Calculated properties

compound & system & theory & remark & result \\
\hline
H abstraction from adsorbed Hhfac, leaving hfac* and H*, on the (100) surface of Rh & Hhfac: hexafluoroacetylacetone (enol), hfac: hexafluoroacetylacetonate & rev-vdW-DF2 & this method missed its lab check & activation energy from the adsorbed reactant 0.91 eV; apparent activation barrier, referenced to the gas-phase reactant -1.50 eV \\
splitting of surface-bound SiFI3 into surface-bound SiI3 and one fluorine adatom on the molybdenum/silicon-terminated (110) face of tetragonal MoSi2 & - & r2SCAN+rVV10//rev-vdW-DF2 & the same calculation in rev-vdW-DF2 missed its lab check; the saddle has no imaginary mode on a rigid slab; it probably has a faster way to split; an earlier saddle may be higher & activation energy from the adsorbed reactant 0.73 eV; apparent activation barrier, referenced to the gas-phase reactant -2.29 eV \\
reaction chd* → cyclo[CH2CHCHCHCHCH]* + H* on Mo(110) precovered with 2.3 (Cp) per nm² & 1.75 nm² cell, chd: 1,3-cyclohexadiene & r2SCAN+rVV10//rev-vdW-DF2 & the same calculation in rev-vdW-DF2 missed its lab check on clean surfaces' barriers & activation energy from the adsorbed reactant 0.21 eV \\
reaction Si2H6* → 2 SiH3* on Si-terminated CoSi2(111) precovered with 3.4 (EtCp) per nm² & A = 1.49 nm² & RPBE//rev-vdW-DF2 & the layer has a lower arrangement that the search missed; DFT didn't follow the whole path; the reactant is unbound in this method, so this means little & activation energy from the adsorbed reactant 3.16 eV \\
BH3* decomposition to BH2* and H* on the (111) face of iridium carrying 1.9 acetylacetonate groups per square nanometer & 1.61 nm² cell, acac: acetylacetonate & RPBE//rev-vdW-DF2 & the saddle is mainly another motion than the bond's breaking; further bonds break past the saddle; the top lies below the separated reactants or products & activation energy from the adsorbed reactant -0.16 eV; transition-state energy relative to the separately adsorbed products -0.11 eV \\
CH3CH2OH* → CH3CH2O* + H* on Ru(0001) precovered with 2.9 CH2CHCH2/nm² & A = 1.02 nm² & RPBE//rev-vdW-DF2 & the reactant is unbound in this method, so this means little & activation energy from the adsorbed reactant 0.66 eV \\
reaction Al(CH3CH(CH2)CH3)(Cp)* → Al(CH3CH(CH2)CH3)* + (Cp)* on Al/Cu-terminated θ-CuAl2(101) & - & r2SCAN+rVV10//rev-vdW-DF2 & the same calculation in rev-vdW-DF2 missed its lab check & activation energy from the adsorbed reactant 0.33 eV \\